Ge3Si (C2), neutral Si-on-Ge antisite (site 5 of 5), 24-atom cell, Ge-rich | MS1 (remark: doubtful: it includes the strain energy of another functional's geometry) | formation energy: -0.64 eV
rhombohedral Ag<sub>3</sub>Al<sub>4</sub> (R3), neutral Al self-interstitial, Al-rich environment, 28 atoms per supercell | MACE-MPA-0 (machine-learned potential) | formation energy: 2.15 eV
tetragonal Sr<sub>2</sub>Pt<sub>4</sub>NiGe<sub>3</sub> (P-4m2), neutral Sr self-interstitial, 30-atom host supercell, chemical potentials taken from the elemental phases | r²SCAN | formation energy: 1.44 eV
TiW2 (I4/mmm), neutral W-on-Ti antisite, 27-atom cell, W-rich | HSE (remark: doubtful: it includes the strain energy of another functional's geometry) | formation energy: -0.40 eV